Within HSE06, YCuOSe (P4/nmm) (at 10 GPa) is found to have a volume of 15 Å³/atom.
Ag2CuAsSe4 (I-4) was studied in r2SCAN, where its energy of formation equals -0.1 eV/atom.